(001)-oriented InSbSe surface in No. 6 | r2SCAN+rVV10 (remark: from the mean of two unlike faces) | semilocal electron affinity 4.21 eV | semilocal ionisation energy 5.27 eV
(001)-oriented NaTl(SO4)2 surface in No. 12 | r2SCAN+rVV10 (remark: about 2.0 eV more on a face of like energy) | semilocal electron affinity 3.65 eV | semilocal ionisation energy 6.28 eV
(0001)-oriented PbI2 surface in No. 164 | r2SCAN+rVV10 | semilocal electron affinity 3.70 eV | semilocal ionisation energy 6.16 eV
(10-11)-oriented beta-LaSc3(BO3)4 surface in No. 155 | r²SCAN | semilocal electron affinity 1.96 eV | semilocal ionisation energy 6.87 eV
(001)-oriented ordered Hg0.5Cd0.25Zn0.25S surface in No. 121 | r2SCAN+rVV10 | semilocal electron affinity 4.97 eV | semilocal ionisation energy 5.72 eV
(11-1)-oriented Cd(C6H4N5)2·2H2O surface in No. 14 | r2SCAN+rVV10 | semilocal electron affinity 3.61 eV | semilocal ionisation energy 7.18 eV
(11-2)-oriented SrGe(PO4)2 surface in No. 12 | r2SCAN+rVV10 | semilocal electron affinity 3.01 eV | semilocal ionisation energy 8.28 eV
(010)-oriented Mg2ZnTe3 surface in No. 9 | r2SCAN+rVV10 | semilocal electron affinity 3.32 eV | semilocal ionisation energy 5.92 eV
(110)-oriented chalcopyrite CdGeP2 surface | r2SCAN+rVV10 | semilocal electron affinity 4.05 eV | semilocal ionisation energy 5.36 eV; vs measured: CdGeP2 (chalcopyrite, I-42d): electron affinity 3.98 eV
(110)-oriented ordered BeSn0.5Si0.5P2 surface in No. 82 | r2SCAN+rVV10 | semilocal electron affinity 4.41 eV | semilocal ionisation energy 5.55 eV
(010)-oriented ordered Ga0.2Al0.8Sb surface in No. 44 | r2SCAN+rVV10 | semilocal electron affinity 3.68 eV | semilocal ionisation energy 4.96 eV
(110)-oriented zincblende AlP surface in No. 216 | r2SCAN+rVV10 | semilocal electron affinity 4.13 eV | semilocal ionisation energy 5.94 eV
(010)-oriented Sr3LaZnRuO8 surface in No. 38 | r2SCAN+rVV10 (remark: a learned potential puts a cut that couldn't be used 0.14 J/m² lower; the crystal distorts in a learned potential) | semilocal electron affinity 3.84 eV | semilocal ionisation energy 5.23 eV
(01-12)-oriented CuIrF6 surface in No. 148 | r2SCAN+rVV10 | semilocal electron affinity 7.11 eV | semilocal ionisation energy 7.31 eV
(22-1)-oriented LaAg(CO3)2 surface in No. 15 | r2SCAN+rVV10 | semilocal electron affinity 2.77 eV | semilocal ionisation energy 6.38 eV
chernovite (YAsO4), (100) surface plane | r2SCAN+rVV10 | semilocal electron affinity 3.35 eV | semilocal ionisation energy 8.20 eV